Calculated properties

Within rev-vdW-DF2, a sheet of CoSBr [Pmmn, orthorhombic] (2 layers) is found to have a density of states within about 0.2 eV of the Fermi energy of 0.303 states/eV per atom.

The (110) surface of fcc Fe [Fm-3m] (4.9 Å film) was studied in GGA-PBE, where its density of states within about 0.2 eV of the Fermi energy equals 0.939 states/eV per atom, its DOS spin polarization near EF equals -54.64 % and its maximum local spin moment equals 2.864 μB.

the Ir-Au-In compound IrAuIn4 [R-3m, rhombohedral] was studied in GGA-PBE, where its density of states within about 0.2 eV of the Fermi energy equals 0.433 states/eV per atom.

MoNi [P4/mmm] was studied in GGA-PBEsol, where its density of states within about 0.2 eV of the Fermi energy equals 1.097 states/eV per atom, its mean carrier speed at the Fermi energy equals 3.835 10⁵ m/s, its shear modulus (VRH average) equals 98.93 GPa, its modulus of elasticity (Hill average) equals 263.6 GPa, its elastic modulus C11 equals 459.3 GPa and its elastic modulus C12 equals 118.0 GPa.

A (100) film of palladium nickel germanide (PdNiGe2) (about 9 Å thick (on the ordered crystal's own axes), with Co for the outermost Ni) was studied in GGA-PBE, where its density of states within about 0.2 eV of the Fermi energy equals 0.618 states/eV per atom.

TiNbCu4 [Amm2] was studied in WC, where its density of states within about 0.2 eV of the Fermi energy equals 0.629 states/eV per atom.

The (100) surface of W-Mo compound WMo5 [P2/m, monoclinic] (8.1 Å film) was studied in r²SCAN, where its density of states within about 0.2 eV of the Fermi energy equals 0.735 states/eV per atom.

Within AM05, the (010) surface of W-Ag compound W3Ag2 [Fmmm, orthorhombic] (4.4 Å film) is found to have a density of states within about 0.2 eV of the Fermi energy of 0.607 states/eV per atom.